Computed values

With DFT (r2SCAN), we obtain for Si diffusion along the (10-13)[1-210] symmetric tilt grain boundary in hcp Ru (remark: this method missed its lab check) a migration barrier of the pair of substitutional Si and a vacancy on Ru sites (along [1-210]) of 1.27 eV, a migration barrier of the pair of substitutional Si and a vacancy on Ru sites (along [30-3-2]) of 2.68 eV, a migration barrier of the Si interstitial or interstitialcy (along [1-210]) of 2.86 eV and a migration barrier of the Si interstitial or interstitialcy (along [30-3-2]) of 3.93 eV. With LAK on r²SCAN geometries, we obtain for a Ga atom (bonded to 4 O; 3.84 Å from the defect) at an O vacancy holding one H (charge -1; as H on metal; the missing O was bonded to 3 Ga; nearest metals Ga at 1.7 Å, Ga at 1.9 Å, Ga at 2.1 Å, Ga at 3.1 Å and Ga at 3.3 Å) in amorphous Ga2O3 (remark: such values missed their lab check; a learned potential made the glass; metals trap two of the electrons; includes a lasting rearrangement of the glass) a quadrupole coupling C_Q of ⁷¹Ga of 22.9 MHz. Calculations on an O atom (bonded to 2 Ga and 1 Zn at 1.79 to 1.97 Å) in In-Ga-Zn oxide (amorphous, 1:4:1 metal atomic ratio) (sample 6, generated by quenching, no defect introduced) with LAK on r²SCAN geometries (remark: such values missed their lab check; a learned potential made the glass; the sign means little, as η is near 1) yield a quadrupole coupling C_Q of ¹⁷O of -3.67 MHz. Calculations on a Zn atom (bonded to 5 O at 1.97 to 2.23 Å) in amorphous GaZnO_x (Ga/Zn = 2/1) (sample 3, generated by quenching, no defect introduced) with LAK on r²SCAN geometries (remark: such values missed their lab check; a learned potential made the glass) yield a quadrupole coupling C_Q of ⁶⁷Zn of -13.1 MHz. Calculations on Mn on B's site in Al7BN8 in Cm (an ordered alloy) with DD-RSH-CAM (remark: a charge may not be stable; a further charge may be stable; this method missed its lab check) yield a highest stable charge of 2 e. With r²SCAN ΔSCF, we obtain for Os on Ga's site in CuAu-I ordered InGaAs2 in P-4m2 (In and Ga in alternate (001) planes (the real alloy is mostly random), charge +1, atom: In with 4 As at 2.62 to 2.68 Å, 4.2 Å from the defect) (remark: such values missed their lab check, which had only other elements; one k-point can split like atoms by about 0.3 eV) a core-level In 3d binding-energy shift (relative to the perfect crystal) of 0.13 eV, an initial-state part of the In 3d shift (relative to the perfect crystal) of 0.19 eV and a final-state (screening) part of the In 3d shift (relative to the perfect crystal) of -0.06 eV. With LC-ωPBE-D3(BJ)/SMD//B3LYP-D4 with no outer waters, we obtain for the reaction [Ru(C₂H₄NO₂)(H₂O)₄]⁺ + C₂H₄NO₂⁻ ⇌ [Ru(C₂H₄NO₂)₂(H₂O)₂] + 2 H₂O in aqueous solution (ligand, in any protonation state: glycinate) (remark: the same calculation in ωB97M-V/SMD missed its lab check; the method's mean absolute error on like measurements is 10.4 log units) a log10 of the binding constant at 25 °C of 16.3. With DFT (r2SCAN), we obtain for a single interstitial Bi atom in a-La₂O₃ (q = +1 e, averaged over the simulation cells) (remark: a learned potential made the glass; a saddle is unconfirmed) a Bader charge of Bi (at the transition state of migration) of 0.62 e, a net spin moment (at the transition state of migration) of 0.0 μB, a distance from Bi to its nearest atom (at the transition state of migration) of 2.13 Å and a strain energy of the glass (at the transition state of migration) of 3.98 eV. With DFT (LDA), we obtain for a NbOClI monolayer adopting the NbOI₂ structure, bridging Cl and I alternating, metals dimerized across Cl (structure relaxed starting from a polar configuration) (remark: the same calculation in r2SCAN+rVV10 missed its lab check; it has no polar well) a polar displacement of the metals along the metal-oxygen chain axis of -0.001 Å. With r²SCAN ΔSCF on HSE06 geometries, we obtain for a Si atom (bonded to 1 H at 1.48 Å, 2 O at 1.63 to 1.64 Å and 1 Si at 2.36 Å; bonded to the added H; 0.1 Å into the Si0.75Ge0.25 from the interface) at interstitial H (charge 0; spin moment 1 μB; 0.9 Å into the amorphous SiO2 from the interface) in a stack of SiO₂ on the (001) surface of Si₀.₇₅Ge₀.₂₅ constrained in plane to the silicon lattice (remark: atoms' shifts narrowly missed their lab check; one small model of the interface; the alloy is an ordered stand-in; the mean of any spin-split line; the frozen core made Si's shifts 12% too large in test molecules) a core-level Si 2p binding-energy shift (relative to the same atom without the defect) of 0.21 eV. With hybrid DFT (HSE06), we obtain for F on O's site in amorphous In-Ga-Zn oxide (In:Ga:Zn = 1:1:4) (remark: a learned potential made the glass; not checked against measurements; the sites that gave a value needn't be typical) a standard deviation over sites of the Fermi level, counted upwards from the conduction band minimum, at which the ion takes two electrons and parts into a neutral O vacancy and a distant ion (charge +1) of 0.20 eV. With rev-vdW-DF2, we obtain for SiCl2OCH3 adsorbed on Si-terminated ZrSi2(021) (axes c < a < b) a Si-Cl bond length within the adsorbate of 2.07 Å.